1. bare Rh(111), surface Rh atom (bonded to 9 Rh, and to Cl and Ga of the adsorbate; 0.1 Å above the adsorbate-free surface's top heavy atom) beside reacted GaCl3 (split into ClGa (on Rh) and 2 × Cl (on Rh)), coverage 1.01 per nm²: RPBE ΔSCF on r2SCAN+rVV10 geometries (remark: its lab check passed, but had no case like this; other products may be lower) Rh 3d5/2 core-level binding energy (CLBE, Fermi-level reference, aligned to one measured peak) 306.87 eV, Rh 3d5/2 CLS relative to the substrate component -0.35 eV